1. K₃Na₂Cl₅(010) (space group Immm, #71), 6.1 Å film: MACE-MPA-0+D3(BJ) (machine-learned potential) surface energy σ 0.3 J/m²
2. gadolinium orthovanadate(110) (space group I4₁/amd, #141), 10.3 Å film: LAK (remark: doubtful: it includes the strain energy of another functional's geometry) surface energy σ 1.0 J/m²